GeSe (amorphous), reaction Ge-Se + H2O → Ge-OH + H-Se of one molecule with one Ge-Se bond, at a typical bond of length 2.37 Å, where the Ge under attack has 2 Se and 2 Ge neighbors and the departing Se has 2 Ge, at 107° to the bond
functional: rev-vdW-DF2 on r2SCAN+rVV10 geometries
remark: not checked against measurements; a learned potential made the glass; other bonds change too
encounter complex energy relative to the infinitely separated molecule and glass: 0.53 eV